Formula & Symmetry & Case & Theory & Remark & net magnetization [μB/atom] \\
\hline
CuMnBiSe$_{3}$(100) surface & P2$_{1}$/m, monoclinic & 15.1 Å thick film & HSE06 & not the ground state & 0.8 \\